{"formula": "homogeneous gas reaction Ta(CH₃)₃Cl₂ + OH → Ta(CH₂)(CH₃)₂Cl₂ + H₂O (abstraction route)", "xc": "ωB97X-D3(BJ)", "Hirshfeld charge on the Ta in the first product [e]": 0.65, "O-H distance (new bond in the second product) [Å]": 0.96, "O-H Mayer bond order (new bond in the second product)": 1.00, "Hirshfeld charge on the O in the second product [e]": -0.33}